First-principles data

compound  system  theory  remark  barrier for the reverse step, starting from the adsorbed products [eV]
(101) surface of α-cristobalite SiO<sub>2</sub> with 4.9 F/nm²  ligand transfer F* + AlCl(CH3)2 → Cl* + AlF(CH3)2, which hands Cl to a top Si atom (originally bonded to 3 O and 1 F), 1.63 nm² surface cell  HSE06-D3(BJ)//r2SCAN+rVV10  r2SCAN+rVV10 missed its lab check on barriers; a higher saddle may lie on the way; the by-product is still bonded; the saddle covers only part of the step  0.15